We ran r2SCAN+rVV10 on the band of the symmetric Ge-H stretch of GeH3 bonded to Ge (one mode per cell) at the reacting site before the step GeH3* → GeH* + H2(g) (at two bonded surface atoms (Ge-GeH3 and Ge-H)) on otherwise hydrogen-terminated Si(110) surface (cell area 1.3 nm²) and found that its average length of the stretching bonds is 1.532 Å and its bond-parallel Cartesian force constant k_∥ between the two bonded atoms is 15.6 eV/Å².
When the band of the symmetric N-C stretch of CH3 bonded to N (mixed with the rock of CH3 bonded to N; one mode per cell) at the reacting site after the step N-H* + SiMe2(NMe2)2 → N-SiMe2(NMe2)* + HNMe2 on β-Si3N4(0001) with surface densities of 6.0 nm⁻² for NH2 and 6.0 nm⁻² for NH (cell area 1.5 nm²) is calculated with DFT-PBEsol (remark: such values missed their lab check in r2SCAN+rVV10; the product may have lower forms), the ω_harm is 978 cm-1.